DFT results

Pd3Rh3SbBi5 in Cm, +1.2% uniaxial strain along [010] by MACE-MPA-0 (machine-learned potential) => total energy per atom referenced to zero strain 0.659 meV per atom, stress along the uniaxial loading direction (positive for tension) 0.819 GPa
α-quartz SiO2 in P3221, -2.4% biaxial strain in the (0001) plane by PBEsol+D3(BJ) (remark: doubtful) => directional harmonic mean hole mass ⟨1/m_h*⟩⁻¹ 3.211 m_e
AlGaO3 in No. 8, +0.8% uniaxial strain along [001] by PBEsol => volume 10.0 Å3/atom
ordered W0.75Mo0.25S2 in No. 44, -0.8% biaxial strain in the (010) plane by PBE+D3(BJ) (remark: doubtful) => electron band mass 0.51 m_e